First-principles data

LaIrSi3 [I4mm], Ba substituting for La, 1 in 5 | r²SCAN | cell parameter a: 4.303 Å | unit cell dimension c: 9.929 Å | doped-site bond distance d<sub>avg</sub>, averaged over the 17 nearest neighbours: 3.316 Å | relative change in mean atomic volume: 1.347 %
W<sub>3</sub>TaS<sub>6</sub>Te<sub>2</sub> [P3m1] | rev-vdW-DF2 | cell parameter a: 3.263 Å | unit cell dimension c: 25.83 Å
hexagonal ReB2 [P63/mmc], P substituting for B, 6.25% P | r²SCAN | cell parameter a: 2.942 Å | unit cell dimension c: 7.510 Å | doped-site bond distance d<sub>avg</sub>, averaged over the 3 nearest neighbours: 1.983 Å | relative change in mean atomic volume: 2.978 %
TaSiC2 [P3m1], N substituting for C (site 5 of 6), 1 in 18 | PBEsol | cell parameter a: 3.196 Å | unit cell dimension c: 16.40 Å | doped-site bond distance d<sub>avg</sub>, averaged over the 4 nearest neighbours: 2.015 Å | relative change in mean atomic volume: -0.560 %
face-centered cubic zirconium | PBEsol | cell parameter a: 4.466 Å | density: 6.805 g/cm^3 | average nearest-neighbor distance: 3.158 Å | average distance between Zr and its 12 nearest neighbours: 3.158 Å [expt.: Zr (P63/mmc): density 6500 kg/m³ (343 K)]
TiHfGe<sub>2</sub>Si<sub>2</sub> [F222] | r²SCAN | cell parameter a: 5.008 Å | b: 8.608 Å | unit cell dimension c: 8.847 Å
ordered In<sub>0.375</sub>Ga<sub>0.625</sub>N [P3m1], Zn<sub>In</sub> (site 2 of 3), 16.7% Zn substitution | PBE | cell parameter a: 3.328 Å | unit cell dimension c: 21.86 Å | doped-site bond distance d<sub>avg</sub>, averaged over the 4 nearest neighbours: 2.039 Å | relative change in mean atomic volume: -1.855 %
GaVC2 [Cm], substitutional W impurity at the vanadium site (site 3 of 5), 10% W doping | PBEsol | cell parameter a: 26.00 Å | b: 3.287 Å | unit cell dimension c: 5.587 Å | doped-site bond distance d<sub>avg</sub>, averaged over the 4 nearest neighbours: 1.971 Å | relative change in mean atomic volume: 0.777 %